Simulation summary

crystal, space group, case, lab value, functional, remark, magnetic moment [μB/atom]
Cr1 N5 Ti3 V1, R3m, "(0001) biaxial strain, ε = -1%", -, DFT (r2SCAN), -, 0.35
Al2 Hf1 Mn1 O6, R3, -, -, DFT (r2SCAN), not the ground state, 0.50
Co1 Fe3 Mn1 Pd1, P3m1, P = 20 GPa, -, DFT-PBEsol, -, 1.60
Ga2 Gd1 La1 Ni4, P-6m2, P = 12 GPa, -, DFT-PBEsol, -, 0.88
Ag1 F6 Ru1, R-3, +1.2% uniaxial strain parallel to [0001], -, DFT-PBEsol, -, 0.38
Bi1 Er1 Zr1, P4/nmm, -, -, hybrid DFT (HSE06), -, 0.75
Fe, Fm-3m, -, Fe (Im-3m): saturation moment per atom 2.22 μB (ground state), r2SCAN-L, doubtful: the cell isn't fully relaxed, 2.46
B6 Co12 La1, R-3m, -, "saturation moment per atom 0.285 μB (4 K, at 2 T)", DFT-PBEsol, -, 0.33